Calculations on Ba2ZnBiAs [P2_1/m, No. 11] with HSE06+SOC yield a S (undoped, third-best conducting axis, 300 K) of 161 μV K⁻¹, a S (undoped, third-best conducting axis, 600 K) of 29 μV K⁻¹ and a S (undoped, third-best conducting axis, 900 K) of -43 μV K⁻¹.
Calculations on chalcopyrite AgGaSe2 with r2SCAN+SOC (remark: The undoped crystal's own electrons and holes change the coefficient by 10 μV/K or more up to 10¹⁸ per cm³ at 900 K, and the second set's often at heavier doping and lower temperature too. Those values hang on the gap, and on giving electrons and holes the same relaxation time. r2SCAN usually makes a gap too narrow. HSE06 gives these bands a gap of 1.37 eV) yield an undoped Seebeck coefficient at 600 K of -505 μV K⁻¹ and an undoped Seebeck coefficient at 900 K of -354 μV K⁻¹.